First-principles data

A C_Si× center (next to 3 C) in Si3C (P-3m1) (in the silicon-rich limit, using a cell of 32 atoms) was studied in LAK (remark: doubtful: it includes the strain energy of another functional's geometry), where its formation enthalpy equals 3.44 eV. A Mg_Sr× center in SrMg2Ag2Sn2 (R-3m) (28-atom supercell, referenced to the pure elements) was studied in DFT-HSE06 (remark: doubtful: it includes the strain energy of another functional's geometry), where its formation enthalpy equals 2.20 eV. A Pb_Se× center (next to 2 Pb and 4 Sn) in PbSn4Se5 (C2/m) (30-atom supercell, referenced to the pure elements) was studied in PET-MAD-S 1.6 (machine-learned potential), where its formation enthalpy equals 2.23 eV. A V_Nb× center in NbMo5Pt2 (P-4m2) (32-atom supercell, referenced to the pure elements) was studied in r²SCAN+SOC (remark: doubtful: it includes the strain energy of another functional's geometry), where its formation enthalpy equals 2.91 eV. Within SevenNet-l3i5 (machine-learned potential), a Li_i× center in LiAg3I4 (I-42m) (32-atom supercell, referenced to the pure elements) is found to have a formation enthalpy of -1.15 eV. A V_Ta× center (site 1 of 3) in Ta5W3 (P4/mmm) (in the tantalum-rich limit, using a cell of 32 atoms) was studied in PET-OMat-S (machine-learned potential), where its formation enthalpy equals 5.06 eV. A V_Ag× center (site 1 of 3) in Sc6Ag5Bi (Immm) (24-atom supercell, referenced to the pure elements) was studied in DFT-HSE06 (remark: doubtful: it includes the strain energy of another functional's geometry), where its formation enthalpy equals 1.30 eV. Within BEEF-vdW, a N_i× center in La3ScSn12 (P4/mmm) (32-atom supercell, referenced to the pure elements) (remark: doubtful: it includes the strain energy of another functional's geometry) is found to have a formation enthalpy of 0.51 eV. Within DFT-PBEsol, a Li_i× center in SnGe5 (P63mc) (in the germanium-rich limit, using a cell of 48 atoms) is found to have a formation enthalpy of -0.24 eV. Within rSCAN, a neutral vanadium-on-Ir antisite defect in V6IrAl (Pm-3) (32-atom supercell, referenced to the pure elements) (remark: doubtful: it includes the strain energy of another functional's geometry) is found to have a formation enthalpy of 2.27 eV. A V_Cs× center in Cs2TiBr5I (I4mm) (36-atom supercell, referenced to the pure elements) was studied in DFT-PBEsol, where its formation enthalpy equals 4.41 eV. Within DFT-HSE06, an In_Ga× center (site 1 of 5) in a sheet of InGa5TeSe5 (36-atom supercell, referenced to the pure elements) (remark: doubtful: it includes the strain energy of another functional's geometry) is found to have a formation enthalpy of 0.28 eV. Within r²SCAN+rVV10, a Sn_Cr× center in CrSnO2 (P63/mmc) (32-atom supercell, referenced to the pure elements) (remark: doubtful: it includes the strain energy of another functional's geometry) is found to have a formation enthalpy of 2.51 eV. An Y_Zn× center in YHf2Zn6 (P6/mmm) (27-atom supercell, referenced to the pure elements) was studied in MACE-MPA-0 (machine-learned potential), where its formation enthalpy equals 2.17 eV. Within DFT (LDA), a V_Mo× center (next to 5 S and 1 Te) in a sheet of Mo3S5Te (27-atom supercell, referenced to the pure elements) (remark: doubtful: it includes the strain energy of another functional's geometry) is found to have a formation enthalpy of 6.51 eV. A V_Ti× center in TiRh4Zn2Al (P4/mmm) (32-atom supercell, referenced to the pure elements) was studied in vdW-DF (remark: doubtful: it includes the strain energy of another functional's geometry), where its formation enthalpy equals 3.65 eV.